Simulation summary

RPBE predicts that the Li-Au-Ag-Cd compound Li2AuAgCd4 (#160) (remark: doubtful: it includes the strain energy of another functional's geometry) has a ΔH_f of -0.2 eV/atom.
DFT-LDA gives Sn2BiTaO6 (tin bismuth tantalum oxide) (#87) a ΔH_f of -1.9 eV/atom.
r2SCAN meta-GGA gives the Pt-Cu-In compound Pt2CuIn (#123) (remark: doubtful: it includes the strain energy of another functional's geometry) a ΔH_f of -0.4 eV/atom.
r2SCAN meta-GGA predicts that CoNi3Si8 (cobalt nickel silicide) (#221) has a ΔH_f of -0.4 eV/atom.
WC predicts that Si4C3Ge (R3m) (remark: doubtful: it includes the strain energy of another functional's geometry) has a ΔH_f of 0.0 eV/atom.
DFT (PBE) gives magnesium tin nitride (#156) a ΔH_f of -0.2 eV/atom.
DFT (PBEsol) gives GeP2Te4 (#119) a ΔH_f of 0.2 eV/atom.
DFT (PBEsol) predicts that Ba2Zn3As2O2 (#139) has a ΔH_f of -1.3 eV/atom.
AM05 predicts that Lu2InN3 (lutetium indium nitride) (#71) (remark: doubtful: it includes the strain energy of another functional's geometry) has a ΔH_f of -1.2 eV/atom.
DFT (PBEsol) predicts that ordered Hf0.5Zr0.5N (#59) has a ΔH_f of -1.9 eV/atom.
PBE+U predicts that GdAgTi2O6 (gadolinium silver titanium oxide) (#26) has a ΔH_f of -3.1 eV/atom.
DFT-LDA predicts that Pb2TiNbO6 (lead titanium niobium oxide) (#123) (remark: doubtful: it includes the strain energy of another functional's geometry) has a ΔH_f of -2.5 eV/atom.
DFT (PBE) predicts that PbGe2SiO8 (#47) has a ΔH_f of -1.4 eV/atom.
DFT (PBEsol) gives ordered Hf0.5Ti0.5Si (#47) a ΔH_f of -0.6 eV/atom.
DFT (PBE) predicts that 4H-silicon carbide (relaxed from P63mc polymorph 1) (remark: doubtful: it includes the strain energy of another functional's geometry) has a ΔH_f of -0.3 eV/atom. Experimentally, SiC (P63mc) has a formation enthalpy of -66.6 kJ/mol (4H).
r2SCAN+rVV10 predicts that Pt3NiAl4 (R3) (remark: doubtful: it includes the strain energy of another functional's geometry) has a ΔH_f of -1.0 eV/atom.
PBEsol+D3(BJ) predicts that In2AlP2As (#156) (remark: doubtful: it includes the strain energy of another functional's geometry) has a ΔH_f of -0.2 eV/atom.
r2SCAN meta-GGA predicts that NbZrTa2Si8 (niobium zirconium tantalum silicide) (#38) has a ΔH_f of -0.4 eV/atom.
DFT (PBE) gives GeBiInSe4 (#119) (remark: doubtful: it includes the strain energy of another functional's geometry) a ΔH_f of -0.2 eV/atom.
DFT (PBE) gives ScBiMn2O6 (scandium bismuth manganese oxide) (#146) a ΔH_f of -2.0 eV/atom.
DFT (PBE) gives HfSn3O8 (Immm) a ΔH_f of -2.1 eV/atom.
SevenNet-0 (machine-learned potential) gives ordered In0.2Ga0.6Al0.2Sb (#44) a ΔH_f of -0.1 eV/atom.
DFT (PBEsol) predicts that BeHg3S3Se (#160) has a ΔH_f of -0.3 eV/atom.
PET-MAD-S 1.6 (machine-learned potential) predicts that In2PSb (P-4m2) has a ΔH_f of -0.3 eV/atom.
PW91 gives ordered In0.5Ga0.5As0.25Sb0.75 (#8) (remark: doubtful: it includes the strain energy of another functional's geometry) a ΔH_f of -0.2 eV/atom.
DFT (PBEsol) predicts that ZrNiSi2 (P4/mmm) has a ΔH_f of -0.6 eV/atom.
DFT-LDA gives InGa2P3 (indium gallium phosphide) (#156) a ΔH_f of -0.3 eV/atom.
TPSS predicts that rock salt scandium nitride has a ΔH_f of -2.0 eV/atom. Measurements on ScN (Fm-3m) find a formation enthalpy of -313.8 kJ/mol (298.15 K).
AM05 predicts that MnNiAgGe (manganese nickel silver germanide) (#216) has a ΔH_f of 0.1 eV/atom.
DFT-LDA predicts that TaMoSe4 (tantalum molybdenum selenide) (#164) (remark: doubtful: it includes the strain energy of another functional's geometry) has a ΔH_f of -0.8 eV/atom.
DFT (PBE) gives a sheet of SnPtSe4 (remark: doubtful: it includes the strain energy of another functional's geometry) a ΔH_f of -0.4 eV/atom.
MACE-MPA-0+D3(BJ) (machine-learned potential) predicts that Ga4Se3S (P3m1) has a ΔH_f of -0.6 eV/atom.